Computed values

Formula, Symmetry, Case, Functional, Result
Sr2ZnO3, "Pnma, no. 62", "(100)-plane biaxial strain: +2%, cell clamped out of plane", DFT (r2SCAN), min. optical phonon freq. at Γ (imag. as negative) 57.76 1/cm; average ε_∞ 3.764; long-wavelength index of refraction (isotropic average) 1.940
Zr2CSn, "R-3m, no. 166", -, DFT-PBEsol, formation energy from the elements -0.8 eV atom⁻¹